Calculated properties

Compound & System & Functional & Remark & Energy of the initial state relative to the neutral site alone and a free H atom [eV] & Energy of the transition state relative to the neutral site alone and a free H atom [eV] & Energy of the final state relative to the neutral site alone and a free H atom [eV] \\
\hline
O vacancy near the interface of SiO₂ on the polar faces of GaN & 1.1 Å into the amorphous SiO2 from interface 2, the N face, (000-1), of GaN against SiO2, total charge 0, reaction: Si-Si + a free H atom → Si• + H-Si, or a bridge of H & RPBE & one path at one site in one model; not checked against measurements & 0.06 & 0.49 & -0.92 \\